Calculated properties

the gas-phase reaction Ga(OH) → Ga + OH
functional: PBE0-D3(BJ)
d_reactant(Ga-O), leaving ligand: 1.805 Å
sum of Wiberg-Mayer bond orders to the leaving ligand: 0.97
compliance-based force constant of the bond that breaks: 294 N/m
net charge on the dissociating ligand in the undissociated reactant from Bader analysis: -0.70 e
De to unrelaxed fragments: 452 kJ mol⁻¹

gas-phase reaction GaMe2(OAc) → GaMe2 + OAc
functional: PBE0-D3(BJ)
d_reactant(Ga-O), leaving ligand: 2.033 Å
sum of Wiberg-Mayer bond orders to the leaving ligand: 0.80
net charge on the dissociating ligand in the undissociated reactant from Bader analysis: -0.71 e
De to unrelaxed fragments: 499 kJ mol⁻¹

gas-phase reaction GaH2(OMe) → GaH2 + OMe
functional: PBE0-D3(BJ)
d_reactant(Ga-O), leaving ligand: 1.775 Å
sum of Wiberg-Mayer bond orders to the leaving ligand: 0.90
compliance-based force constant of the bond that breaks: 376 N/m
net charge on the dissociating ligand in the undissociated reactant from Bader analysis: -0.65 e
De to unrelaxed fragments: 399 kJ mol⁻¹

gas-phase reaction GaH2(OiPr) → GaH2 + OiPr
functional: PBE0-D3(BJ)
d_reactant(Ga-O), leaving ligand: 1.774 Å
sum of Wiberg-Mayer bond orders to the leaving ligand: 0.91
compliance-based force constant of the bond that breaks: 377 N/m
net charge on the dissociating ligand in the undissociated reactant from Bader analysis: -0.64 e
De to unrelaxed fragments: 404 kJ mol⁻¹